ScZn₂ (P6₃/mmc), (101̄1) face, Sc-terminated, with 2 Zn beneath
functional: DFT (r2SCAN)
electron work function: 3.78 eV

Li4WO5 (P-1), W vacancy
functional: hybrid DFT (HSE06)
double acceptor level (-/2-) above E_v: 2.90 eV
double acceptor level (-/2-) below E_c: 2.16 eV
transition level (2-/5-) above E_v: 3.69 eV
transition level (2-/5-) below E_c: 1.37 eV
transition level (5-/6-) above E_v: 4.17 eV
transition level (5-/6-) below E_c: 0.89 eV

NbRhGe (F4̄3m), Si_Ge defect, at the chemical potential limit most favorable to the defect
functional: r2SCAN with HSE06 band edges
formation energy at the VBM for charge state 0: 0.67 eV

ordered MgTe₀.₂₅Se₀.₇₅ (R3m), Al_Mg defect, site at 0 0 0, multiplicity 3, Wyckoff letter a
functional: hybrid DFT (HSE06)
remark: further charges may be stable
donor level (+/0) above E_v: 2.39 eV
donor level (+/0) below E_c: 0.06 eV